Calculated properties

With r²SCAN molecular dynamics, we obtain for the recoil ejection of AlF from the surface of clean Al(111) surface after addition of 4.8 F/nm² (outward momentum normal to the surface imparted to the entire AlF moiety, attached via 3 Al–F bonds with its Al lying 1.63 Å beneath the topmost atom, 0.83 nm² simulation cell, 0 K) (remark: this method missed its lab check on differences between elements' cohesive energies; the threshold for a recoil of one of its atoms alone could be quite different) a threshold recoil energy Eth of 9.44 eV and a threshold recoil energy normalized to the frozen-atom removal energy of 1.38. Calculations on the recoil ejection of O from the surface of initially bare Ru(10-10), then modified (added O: 6.5 per nm²) (kick along the outward normal to the O atom, which has 3 O-Ru bonds to the surface and is outermost, 0.92 nm² cell at 0 K) with r²SCAN molecular dynamics (remark: this method missed its lab check on differences between elements' cohesive energies) yield a threshold recoil energy Eth of 5.94 eV and a threshold recoil energy normalized to the frozen-atom removal energy of 1.08.